Calculated properties

| formula | system | theory | remark | common logarithm of the desorption rate coefficient k_des in s⁻¹ at 200 °C | common logarithm of the desorption rate coefficient k_des in s⁻¹ at 300 °C | common logarithm of the desorption rate coefficient k_des in s⁻¹ at 400 °C |
|---|---|---|---|---|---|---|
| CH3OH adsorbed on N-terminated ε-TaN(10-11) | - | detailed balance with unit sticking on rev-vdW-DF2 | this method missed its lab check on binding energies | 1.3 | 3.8 | 5.6 |
| Ir(acac)(CO)2 adsorbed on Al/Ir-terminated IrAl(110) | acac: acetylacetonate | detailed balance with unit sticking on optB88-vdW//rev-vdW-DF2 | the same calculation in rev-vdW-DF2 missed its lab check on binding energies | -9.1 | -4.2 | -0.8 |